Simulation summary

| Formula | Space group | Functional | K0 [GPa] |
|---|---|---|---|
| Mo6NbS8 | P-1 | r2SCAN | 67 |
| GaAcO3 | Pm-3m | r2SCAN | 191 |
| Ga6Sr4O13 | I-43m | PBEsol | 86 |
| Na2MgSnSe4 | I-42m | r2SCAN+rVV10 | 30 |